Calculations on UAl2 in Fd-3m (+1.6% uniaxial strain along [001]) with GGA-PBEsol yield a crystallographic density D_x of 8.684 g/cc, a ⟨d_NN⟩ of 2.843 Å, a shortest center-to-vertex distance in the Al coordination polyhedron of 2.687 Å, a longest Al–X distance (X = first-shell neighbor) of 2.711 Å and an average transverse strain of -0.191 %. Experimentally, unstrained UAl2 (MgCu2 type, Fd-3m) has a density of 8.28 g/cm³ (X-ray diffraction).